We ran PET-OMat-S+D3(BJ) (machine-learned potential) on a two-dimensional structure of BiSbSTe2 [R3m] (1 layer) and found that its enthalpy of formation is -0.1 eV per atom.
We ran DFT-PBE on Ta6CN2 [P-31m] and found that its enthalpy of formation is -0.8 eV per atom.
When CoPd3Ag5Sn3 intermetallic [P3m1] is calculated with MACE-MPA-0 (machine-learned potential), the enthalpy of formation is -0.1 eV per atom.
When Au3In2Ga4 [P-3m1] is calculated with MACE-MPA-0 (machine-learned potential), the enthalpy of formation is -0.2 eV per atom.
When Sc4InB2N7 [Cm] is calculated with PET-OMAD-S (machine-learned potential), the enthalpy of formation is -1.1 eV per atom.
When sodium lanthanum hafnium oxide (NaLaHf2O6) [Imm2] is calculated with DFT (LDA) (remark: doubtful: it includes the strain energy of another functional's geometry), the enthalpy of formation is -3.6 eV per atom.
We ran MACE-MPA-0 (machine-learned potential) on Sn3PbTe4 [Pm-3m] and found that its enthalpy of formation is -0.3 eV per atom.
We ran DFT-PBE on Ti3NbAl2C2 [P3m1] and found that its enthalpy of formation is -0.7 eV per atom.
We ran DFT (LDA) on NbSnS4 [C2/m] (remark: doubtful: it includes the strain energy of another functional's geometry) and found that its enthalpy of formation is -0.8 eV per atom.
We ran PET-OMAD-S (machine-learned potential) on AlGa2InAsN3 [Cm] and found that its enthalpy of formation is -0.3 eV per atom.
When Si2GeN4 [I-42d] is calculated with DFT-PBEsol (remark: doubtful: it includes the strain energy of another functional's geometry), the enthalpy of formation is -0.8 eV per atom.
When hexagonal molybdenum monophosphide is calculated with DFT-r2SCAN (remark: doubtful: it includes the strain energy of another functional's geometry), the enthalpy of formation is -0.7 eV per atom.
When zirconium disilicide (ZrSi2) [Fddd] is calculated with DFT-r2SCAN, the enthalpy of formation is -0.5 eV per atom. Measurements on ZrSi2 (Cmcm) find a formation enthalpy of -162 kJ/mol.
When K2AgBi intermetallic [Cmcm] is calculated with WC (remark: doubtful: it includes the strain energy of another functional's geometry), the enthalpy of formation is -0.3 eV per atom.
When AlInS2O [C2] is calculated with RPBE+D3 (remark: doubtful: it includes the strain energy of another functional's geometry), the enthalpy of formation is -1.2 eV per atom.
We ran DFT (LDA) on InGaO3 [Cm] (remark: doubtful: it includes the strain energy of another functional's geometry) and found that its enthalpy of formation is -1.9 eV per atom.
We ran PET-OMAD-S (machine-learned potential) on ordered W0.5Mo0.5Te2 [Pmn2_1] (remark: doubtful: it includes the strain energy of another functional's geometry) and found that its enthalpy of formation is -0.2 eV per atom.
When Al3N2P [P3m1] is calculated with AM05, the enthalpy of formation is -0.9 eV per atom.
When Rh3Hf3SiGe2 [P-6] is calculated with PET-MAD-S 1.6 (machine-learned potential), the enthalpy of formation is -1.0 eV per atom.
When Pd3Zn intermetallic [P6_3/mmc] is calculated with DFT-PBEsol (remark: doubtful: it includes the strain energy of another functional's geometry), the enthalpy of formation is -0.3 eV per atom.
When titanium niobium vanadium nitride (Ti2NbVN4) [Pmmm] is calculated with DFT-PBEsol, the enthalpy of formation is -1.6 eV per atom.
We ran MACE-MPA-0 (machine-learned potential) on β-Ni2ThP2 and found that its enthalpy of formation is -1.0 eV per atom.
When TiSiN2O [Cc] is calculated with LAK (remark: doubtful: it includes the strain energy of another functional's geometry), the enthalpy of formation is -1.9 eV per atom.
We ran PET-OMAD-S (machine-learned potential) on SrNa2GeS4 [I-42m] and found that its enthalpy of formation is -1.2 eV per atom.